- (2×1)-reconstructed Si(100) carrying one Cl on every dimer atom, etch step (*Si)SiCl3 + *Si-Cl → *Si-*Si + SiCl4(g) (SiCl4 leaving, with a neighbour's Cl; once the site has reacted with 2 Cl2), 1.18 nm² cell: transition-state theory on HSE06-D3(BJ)//r2SCAN+rVV10 (remark: r2SCAN+rVV10 missed its lab check on barriers; includes the strain of a crowded layer) log10 of the rate constant of crossing the barrier in s⁻¹ (25 °C) 5.3, log10 of the rate constant of crossing the barrier in s⁻¹ (250 °C) 8.9, log10 of the rate constant of crossing the barrier in s⁻¹ (600 °C) 10.8
- Ta<sub>2</sub>Se (P4/nmm), r2SCAN structure: DFT (PBEsol) (remark: without dispersion, so weakly bound layers or chains may lie too far apart) mean Fermi velocity 3.04 ×10⁵ m/s
- a-Ta<sub>2</sub>O<sub>5</sub> (4.7 OH/nm²), RuO4 adsorbed, 1.27 nm² cell: transition-state theory on optB88-vdW//r2SCAN+rVV10 (remark: not checked against measurements; one patch of a glass that a learned potential made; the slab has a lower form) Arrhenius activation energy of molecular desorption (250 °C) 0.63 eV, log10 of the rate constant of molecular desorption in s⁻¹ (150 °C) 8.2, log10 of the rate constant of molecular desorption in s⁻¹ (250 °C) 9.6, log10 of the rate constant of molecular desorption in s⁻¹ (350 °C) 10.6, log10 of the rate constant of molecular desorption in s⁻¹ (450 °C) 11.3
- monoclinic HfO<sub>2</sub>, N<sub>i</sub>-Si<sub>Hf</sub> associate, charge 0, spin 1/2, about C1 symmetry, nucleus: Si with 4 O at 1.68 to 1.85 Å and 1 N at 1.87 Å, part of the defect, 1.87 Å from the atom with the most spin: PBEsol on HSE06 geometries (remark: this charge is never the stable one; the isotropic part lacks core polarization) isotropic ²⁹Si hyperfine coupling a 29.1 MHz, axial ²⁹Si hyperfine coupling b (A∥ = a + 2b) 0.56 MHz
- reaction Si(CH<sub>3</sub>)(OSiH<sub>3</sub>)<sub>3</sub> + NH<sub>3</sub> → Si(CH<sub>3</sub>)(NH<sub>2</sub>)(OSiH<sub>3</sub>)<sub>2</sub> + SiH<sub>3</sub>(OH) in aqueous solution, undissociated molecules at 1 mol/L in pure water, no explicit solvent: LC-ωPBE-D3(BJ)/SMD//B3LYP-D4 (remark: checked against only a few measurements) Gibbs energy of reaction at 25 °C 55.3 kJ/mol
- gas-phase reaction Ag(NEtMe) → Ag + NEtMe: PBE0-D3(BJ) (remark: not checked against measurements) bond dissociation enthalpy at 298 K 107.4 kJ/mol, reaction entropy at 298 K and 1 bar 130 J/(mol K)
- CH2NH adsorbed on Al/Sc-terminated Al3Sc(111): r2SCAN+rVV10//rev-vdW-DF2 (remark: the same calculation in rev-vdW-DF2 missed its lab check on binding energies) harmonic free energy of adsorption at 10 Pa (200 °C) -1.00 eV, harmonic free energy of adsorption at 10 Pa (300 °C) -0.74 eV, harmonic free energy of adsorption at 10 Pa (400 °C) -0.47 eV
- Si-Si scission by OH⁻(aq) (Si model cluster: SiH<sub>2</sub>(OH)-SiF<sub>3</sub>), 3 further explicit waters, etchant at 1 mol/L, associative path: PBE0-D3(BJ)/SMD//B3LYP-D4 (remark: this method missed its lab check; the change with temperature is unreliable) log10 of the Eyring rate per bond in s⁻¹ (80 °C, 1 mol/L of etchant) 5.5
- pristine copper (111) substrate, surface Cu atom (bonded to 9 Cu, and to C of the adsorbate; 0.1 Å above the adsorbate-free surface's top heavy atom; one of 2 alike) beside intact adsorbed tricarbonyl(1,3-cyclohexadiene)ruthenium, coverage 1.14 per nm²: r2SCAN ΔSCF on r2SCAN+rVV10 geometries (remark: its lab check passed, but had no case like this; at best metastable, as a reacted form is lower) core-level Cu 2p3/2 binding energy (from the Fermi level, calibrated to one measured line) 933.28 eV, core-level Cu 2p3/2 binding-energy shift (relative to the substrate's own line) 0.48 eV, initial-state part of the Cu 2p3/2 shift (relative to the substrate's own line) 0.65 eV, final-state (screening) part of the Cu 2p3/2 shift (relative to the substrate's own line) -0.17 eV
- molybdenite (MoS<sub>2</sub>) (P6<sub>3</sub>/mmc), V<sub>Mo</sub> center, net spin 0 μB at charge 0 and 1 μB at charge -1: HISS (remark: the spin is unsure; may be a broken-symmetry spin state; such values missed their lab check) relaxation energy (charge 0, from the geometry of charge -1) 0.07 eV, Huang Rhys factor (charge 0, from the geometry of charge -1) 2.9, effective phonon energy (charge 0, along the 0/-1 configuration coordinate) 25 meV, relaxation energy (charge -1, from the geometry of charge 0) 0.07 eV, Huang Rhys factor (charge -1, from the geometry of charge 0) 2.7, effective phonon energy (charge -1, along the 0/-1 configuration coordinate) 25 meV
- Ca-Si co-doped wurtzite AlN with 8.33% Ca and 8.33% Si on the cation sites, (0001) film at -3% biaxial strain, one quasi-random Al40Ca4Si4N48 cell: r2SCAN+rVV10 density 3.397 g/cm³, effective polar phonon frequency (perpendicular to c) 678 cm-1, effective polar phonon frequency (along c) 612 cm-1
- aqueous-phase complexation of [SbCl<sub>4</sub>(H<sub>2</sub>O)]⁻ with Cl⁻ yielding [SbCl<sub>5</sub>]²⁻ and H<sub>2</sub>O: r2SCAN-D4/SMD//B3LYP-D4 with no outer waters (remark: the same calculation in ωB97M-V/SMD missed its lab check; the method's mean absolute error on like measurements is 8.8 log units) log10 of the binding constant at 25 °C 4.0
- freestanding (001)-oriented HfO<sub>2</sub> thin film 6 cation layers thick, cut from the ferroelectric orthorhombic Pca2_1 phase, polar axis c, 1×2 cell, with 2 × (OH⁻ added on the positive face and H⁺ added on the negative face), doped with 1 Be for Hf and 1 O vacancy per 52 Å² cell, dopants in the middle layers: one-shot HSE06 on r2SCAN+rVV10 orbitals and geometries (remark: not checked against measurements; the doped film is only metastable) solution energy (taking up wurtzite BeO and giving off monoclinic HfO2) 1.834 eV per Be
- otherwise H-terminated 4H-SiC(000-1) with bilayer steps, reaction SiH3* → SiH2* + H* (decomposition of an adsorbed fragment; the group's H moves to a surface Si atom that is two bonds from its site) at two neighbouring atoms of a step's edge (Si-SiH3 and bare Si), 2.62 nm² cell: RPBE//r2SCAN+rVV10 (remark: not checked against measurements) reaction energy -0.01 eV
- CHOH(ads) → HCO(ads) + H(ads) on the Ru(10-15) surface: harmonic transition-state theory on RPBE//rev-vdW-DF2 log10 of the forward rate constant in s⁻¹ (200 °C) 6.2, log10 of the forward rate constant in s⁻¹ (300 °C) 7.4, log10 of the forward rate constant in s⁻¹ (400 °C) 8.2, log10 of the backward rate constant in s⁻¹ (300 °C, per site at unit coverages) 2.1
- the gas-phase dissociative ionization e⁻ + GeH3(CF3) → GeH2(CF3) + H⁺ + 2 e⁻: ωB97M-V//ωB97X-D3(BJ) (remark: not checked against measurements) thermochemical threshold energy at 0 K 17.04 eV
- a-InGaZnO (In:Ga:Zn = 1:1:2), O atom (bonded to 1 In and 3 Zn; 2.68 Å from the defect) at interstitial H (charge -1; as H on metal; nearest metals Ga at 1.6 Å, Zn at 2.1 Å, Zn at 3.0 Å, In at 3.2 Å and Zn at 3.3 Å): LAK on r2SCAN geometries (remark: such values missed their lab check; a learned potential made the glass; usually not the lowest form at this charge; includes a lasting rearrangement of the glass) quadrupole coupling C_Q of ¹⁷O 3.57 MHz
- the reaction Zn(N(CH3)2)(C2H5)* → Zn(N(CH3)2)* + C2H5* on Mo(110): harmonic transition-state theory on optB88-vdW//rev-vdW-DF2 (remark: the same calculation in rev-vdW-DF2 missed its lab check on barriers) log10 of the forward rate constant in s⁻¹ (200 °C) 8.0, log10 of the forward rate constant in s⁻¹ (300 °C) 8.6, log10 of the forward rate constant in s⁻¹ (400 °C) 9.0, log10 of the backward rate constant in s⁻¹ (300 °C, per site at unit coverages) 5.3, log10 of the reaction probability per collision from the gas (300 °C) 0.0
- amorphous In2O3, In atom (bonded to 5 O; to 6 O without the defect; 3.91 Å from the defect) at interstitial H (charge -1; as a hydroxyl; nearest metals In at 2.6 Å, In at 2.7 Å, In at 2.8 Å, In at 2.9 Å and In at 2.9 Å): LAK on r2SCAN geometries (remark: such values missed their lab check, which had only other elements; a learned potential made the glass; it may ionize in a larger cell; metals trap two of the electrons, and in HSE06 such forms are almost never as stable as charge +1; includes a lasting rearrangement of the glass) quadrupole coupling C_Q of ¹¹⁵In 145 MHz
- acid dissociation [Mn(OH)<sub>3</sub>(H<sub>2</sub>O)<sub>3</sub>] ⇌ [Mn(OH)<sub>4</sub>(H<sub>2</sub>O)<sub>2</sub>]⁻ + H⁺ in water: ωB97M-V/SMD//B3LYP-D4 with no outer waters and a literature proton hydration energy (remark: this method missed its lab check; the method's mean absolute error on like measurements is 4.1 log units; a structure keeps a stray imaginary mode) pKa at 25 °C 8.3, standard Gibbs energy of reaction at 25 °C 47.1 kJ/mol
- the gas-phase oxidative addition RhH(CO)3 + SiH2Cl2 → RhH(SiH2Cl)Cl(CO)3: PW6B95-D3(BJ)//ωB97X-D3(BJ) (remark: the same calculation in ωB97M-V missed its lab check on transition metals' reaction enthalpies) reaction enthalpy at 298 K 12.5 kJ/mol
- gas-phase reaction Co(Me-amd)2 → Co(Me-amd) + Me-amd, Me-amd: N,N'-dimethylacetamidinate: r2SCAN-D4//PBE0-D3(BJ) (remark: not checked against measurements; a ground state's spin is unsure) reaction enthalpy at 298 K 382.7 kJ/mol
- the reaction cyclo[CH2CH2CH2CH2CH2]* → cyclo[CH2CH2CH2CH2CH]* + H* on Rh(211): rev-vdW-DF2 C-H distance in the transition state (breaking bond) 1.43 Å, magnitude of the transition state's imaginary frequency (rigid slab) 634 cm-1, net Bader charge on the adsorbate in the transition state 0.11 e, zero-point correction to the forward barrier -0.14 eV
- gas-phase dissociation VO(OMe) → V(OMe) + O: CCSD(T)//ωB97X-D3(BJ) (remark: not checked against measurements; some of this molecule's thresholds have a large triples correction) bond dissociation energy at 0 K 6.72 eV